Calculated properties

We ran r2SCAN on Ta migration by the interstitial mechanism in W2N (space group I41/amd) (remark: not checked against measurements; the host's order may not be its lowest; the ideal crystal is unstable in this method; a lower path may be missing) and found that its migration barrier (along [100]) is 1.27 eV, its migration barrier (in all three dimensions) is 1.79 eV, its solution energy at the highest saddle (against bulk Ta) is 9.03 eV and its migration barrier as a true interstitial, never resting on a host atom's site is 0.71 eV.

When diffusion of the O vacancy along the (001) twin boundary in monoclinic HfO2 (charge state q = +2) is calculated with r2SCAN (remark: not checked against measurements; no finite-size charge correction), the migration barrier (along [100]) is 1.32 eV, the migration barrier (along [010]) is 1.22 eV and the migration barrier in the easiest direction minus the bulk's is 0.42 eV.

We ran PBEsol on r²SCAN geometries on vacancy-mediated migration of Al in TiTaN2 (space group #141) (atomically ordered alloy, impurity substituting for nitrogen and paired with a vacant nitrogen site) (remark: not checked against measurements; activation energies built on it missed their lab check) and found that its migration barrier (along [010]) is 1.92 eV, its upper bound on the migration barrier (in all three dimensions) is 1.96 eV and its top of the highest hop in which the guest moves (above the lowest guest-vacancy pair) is 1.00 eV.

We ran r2SCAN on He migration by the interstitial mechanism in wurtzite ZnO (space group P63mc) (path: the lowest for long-range travel along one line, charge 0) (remark: not checked against measurements) and found that its migration barrier is 0.93 eV, its migration volume (positive if pressure raises the barrier) is 1.8 Å³, its slope of the migration barrier with tensile biaxial strain in the (001) plane is -71 meV/% and its slope of the migration barrier with tensile strain under uniaxial stress along [100] is -19 meV/%.